First-principles data

| crystal | space group | system | theory | remark | result | experiment |
|---|---|---|---|---|---|---|
| tetragonal W2OsN | P4/nmm | - | r²SCAN | - | volumetric mass density 18.72 g/cm^3; signed distance to the hull of all other phases (positive above) 324 meV per atom; cohesive energy of the solid 7.18 eV/atom; D(EF) 0.60 per eV per atom | - |
| HfO2 | P21/c | - | r²SCANh | - | computed energy band gap 5.47 eV | HfO2 (monoclinic, P21/c): band gap = 5.8 eV |
| rhombohedral MgTe | R-3m | - | r²SCAN | - | total magnetic moment per atom 0.00 μB/atom | - |
| MgAl2O4 spinel | Fd-3m | - | HSE06 | - | total magnetic moment per atom 0.00 μB/atom | - |
| trigonal CuO | P3221 | - | r²SCAN+U | - | formation energy per atom -0.73 eV/atom | CuO (tenorite, C2/c): formation enthalpy = -37.6 kcal/mol (298 K) |
| CuVO2 | R-3m | temperature: 300 | Boltzmann equation in PET-OMat, on a structure that the potential relaxed and DFT didn't | - | mean LTC at 300 K (phonon Boltzmann equation, machine-learned force field) 16.45 W/(m·K); maximum directional lattice thermal conductivity κ_lat at T = 300 K (BTE with MLIP force constants) 23.08 W/(m·K); lattice thermal conductivity along the least conductive direction at 300 K (BTE, machine-learned potential) 13.13 W/(m·K); highest-to-lowest directional ratio of lattice thermal conductivity κl at 300 K obtained by solving the BTE with a machine learning potential (MLP) 1.76; Tr(κL)/3 of the isotope-pure crystal at 300 K from the phonon Boltzmann equation with an ML interatomic potential 16.57 W/(m·K); mean relative phonon linewidth at 300 K (BTE, machine-learning potential) 5.66 % | - |
| hexagonal Ba2PtIn2As3 | P-6m2 | - | r²SCAN+rVV10 | - | volumetric mass density 6.79 g/cm^3; signed distance to the hull of all other phases (positive above) 54 meV per atom; cohesive energy of the solid 4.05 eV/atom; D(EF) 0.38 per eV per atom | - |
| hexagonal Ti3W2ReSi12 | P6422 | - | Meep, on r²SCAN | a lower bound | polarization extinction ratio (PER) of the wire grid at 365 nm 67.6 dB | - |
| monoclinic Be2Si3O8 | C2 | temperature: 300 | Boltzmann equation in r²SCAN | - | BTE-calculated mean phonon thermal conductivity κph at 300 K using the r²SCAN functional 14.59 W/(m·K); lattice thermal conductivity along the least conductive direction at 300 K (r2SCAN) 9.61 W/(m·K); maximum-to-minimum directional phonon thermal conductivity ratio at 300 K from the r²SCAN functional 1.8; mean relative phonon linewidth at 300 K (r2SCAN) 0.9 %; off-diagonal fraction κOD/κL at 300 K (BTE, r2SCAN) 3.00 % | - |
| trigonal ordered Cs0.25Rb0.75IrTaO6 | P312 | - | Boltzmann equation in r²SCAN | - | mean relative phonon linewidth at 300 K (r2SCAN) 3.4 % | - |
| Mg2Zr2(TeO6)(BO3)2 | C2 | - | HSE06 | - | computed energy band gap 5.16 eV | - |
| monoclinic PbAuF5 | C2/c | - | r²SCAN+rVV10 | - | K0 23 GPa | - |
| cubic Mo3FeNi2N | Fd-3m | - | r²SCAN | - | formation energy per atom -0.20 eV/atom | - |
| tetragonal Sr2TiGeO6 | P4/mmm | - | r²SCAN+rVV10 | - | volumetric mass density 5.70 g/cm^3; signed distance to the hull of all other phases (positive above) 22 meV per atom; cohesive energy of the solid 6.01 eV/atom | - |
| monoclinic BaHgSnP2 | Cc | temperature: 600, bands: hse06, carriers: holes, doping: 19 | AMSET without the carriers' screening of phonons (r²SCAN's bands fitted to HSE06's, with spin-orbit coupling) | - | p-type carrier mobility at 600 K computed with AMSET 30 cm²/Vs; hole drift mobility along the second-best axis at T = 600 K from AMSET 28 cm²/Vs; Fröhlich scattering fraction for holes in the impurity-free crystal at 600 K 98 %; Fröhlich scattering rate for holes in the pristine material at 600 K 101.5 per ps; hole drift mobility μ computed using AMSET at a carrier density of 10¹⁹ cm⁻³ and 600 K 27 cm²/Vs; σ (p = 10¹⁹ cm⁻³, 600 K, AMSET) 43 S/cm | - |
| tetragonal ordered ScGe0.5Si0.5O | P-4m2 | spin-orbit: if heavy | phonons alone in r²SCAN, at 300 K | - | r2SCAN electron-phonon resistivity at 300 K, SOC-corrected where applicable 13.11 micro-ohm cm; electron mean free path λ at 300 K (r2SCAN, with any SOC correction) 11.5 nm | - |
| monoclinic PbVO3 | P21/m | - | r²SCAN+U | - | largest atomic magnetic moment 0.71 μB; magnetization 0.00 T; energy advantage of parallel spin alignment over the best alternative arrangement -0.7 meV per magnetic atom | - |
| tetragonal Ag2ZnSiO4 | I-4 | - | HSE06 | - | computed Eg (direct) 2.53 eV | - |
| rhombohedral Bi2O3 | R-3c | - | r²SCANh | - | bandgap calculated with spin–orbit coupling (SOC) 3.04 eV; signed distance to the hull of all other phases (positive above) 53 meV per atom | Bi2O3 (phase not stated): band gap = 2.8 eV (n-type electrode) |
| orthorhombic ThBiSb | Pnma | - | r²SCAN+rVV10 | - | volumetric mass density 10.20 g/cm^3; signed distance to the hull of all other phases (positive above) 48 meV per atom; cohesive energy of the solid 4.69 eV/atom; D(EF) 0.10 per eV per atom | - |
| cubic Sc3MgC | Pm-3m | (111) surface | r²SCAN | - | vacuum work function 3.84 eV | - |
| orthorhombic ZnGaNOF6 | Pnma | (101) surface | r²SCAN+rVV10 | - | surface energy σ 0.54 J m⁻² | - |
| BaZnI4 | P21/c | temperature: 300 | Boltzmann equation in r²SCAN | - | mean relative phonon linewidth at 300 K (r2SCAN) 9.3 % | - |
| Ti3Zn4Al5 | Pmmm | - | PBEsol | - | formation energy per atom -0.38 eV/atom | - |